{"formula": "SiTe2 (silicon ditelluride)", "sg": "#122", "xc": "r2SCAN+rVV10", "distance to the next valence band [eV]": 0.40}